First-principles data

hydroxylated m-HfO2(-111) slab with 2.3 singly coordinated and 2.3 bridge-bonded OH groups per nm² of surface, O atom (bonded to 2 H, and to Hf of the surface; donating an H bond to O) of intact adsorbed H2O, coverage 0.76 per nm² by r2SCAN+rVV10 => shortest bond length O-H 0.97 Å, longest bond length O-H 1.01 Å, bond length O-Hf (to the surface) 2.29 Å, hydrogen-bond length from H to its acceptor (donated to O) 1.65 Å, height above the adsorbate-free surface's top heavy atom 0.4 Å